DFT results

We ran r2SCAN meta-GGA on In on the Sn site (In<sub>Sn</sub>) in Na<sub>2</sub>SnBr<sub>4</sub> in No. 65 (sublattice concentration 1/4) and found that its computed largest gap near E<sub>F</sub> is 1.255 eV and its computed electronic gap between occupied and empty levels is 0.354 eV.
We ran HSE06 hybrid DFT on the neutral C vacancy (V<sub>C</sub>) in Cs<sub>2</sub>LiCoC<sub>6</sub>N<sub>6</sub> in No. 225 (32-atom simulation cell) and found that its computed largest gap near E<sub>F</sub> is 4.710 eV, its computed electronic gap between occupied and empty levels is 4.710 eV, its total magnetization of the cell is 2 Bohr magnetons and its maximum atom-resolved spin moment is 1.406 Bohr magnetons.
We ran DFT (PBEsol) on the LiPrO<sub>2</sub>(010) surface in No. 14 (6.0 Å thick film) and found that its net spin moment is 0.50 μB per atom.
When Y substituting for Pb in alpha-PbO in P4/nmm (1 in 16) is calculated with SCAN, the total magnetization of the cell is 0.912 Bohr magnetons and the maximum atom-resolved spin moment is 0.155 Bohr magnetons.
When a neutral Hf antisite on the Zr site (Hf<sub>Zr</sub>) (next to 4 C and 2 N) in HfZrCN in No. 119 (32-atom simulation cell) is calculated with r2SCAN meta-GGA, the average outward displacement of the defect's nearest neighbors is -0.018 Å and the largest atomic shift in the host crystal is 0.024 Å.
We ran r2SCAN meta-GGA on Pt<sub>2</sub>ZnGe in No. 11 and found that its average DOS within approximately ±0.4 eV of the Fermi level is 0.272 states/eV per atom.
When Y<sub>2</sub>LuScO<sub>6</sub> in No. 14 is calculated with HSE06 hybrid DFT, the computed E<sub>gap</sub> is 6.00 eV.
When ZrTaCo<sub>4</sub> in No. 216 is calculated with BEEF-vdW, the formation energy is -0.21 eV/atom.
We ran r2SCAN meta-GGA on Ga on the Zn site (Ga<sub>Zn</sub>) in CaRhZn in No. 12 (sublattice concentration 1/12) and found that its average DOS within approximately ±0.4 eV of the Fermi level is 0.511 states/eV per atom.
When the Sc<sub>2</sub>ZnAl<sub>3</sub>(10-10) surface in No. 194 (9.2 Å thick film) is calculated with r2SCAN meta-GGA, the surface energy is 1.44 J/m².
When Fe on the Ca site (Fe<sub>Ca</sub>) in scheelite-type calcium molybdate in No. 88 (sublattice concentration 1/4) is calculated with TM, the total magnetization of the cell is 4 Bohr magnetons and the maximum atom-resolved spin moment is 3.638 Bohr magnetons.
As measured, CdSiP2 (I-42d) has a refractive index of 3.379 (at 632.8 nm, along c, 300 K). When cadmium silicon phosphide in No. 122 is calculated with DFT (PBEsol) (remark: doubtful), the orientationally averaged electronic relative permittivity ε<sub>r</sub>,∞ is 11.08 and the directionally averaged long-wavelength refractive index is 3.328.
We ran vdW-DF3-opt1 on a sheet of HfPt2S6 in R-3 (1 layer) and found that its formation energy is -0.79 eV/atom.
We ran r2SCAN meta-GGA on LaAgCuGe<sub>2</sub> in No. 119 and found that its average DOS within approximately ±0.4 eV of the Fermi level is 0.262 states/eV per atom.
When Ti2Mn3PdCd2 in Fmmm is calculated with r2SCAN meta-GGA (remark: doubtful), the net spin moment is 0.88 μB per atom.
When an ultrathin sheet of HfSTe is calculated with HSE06 hybrid DFT, the ionization potential is 5.27 eV.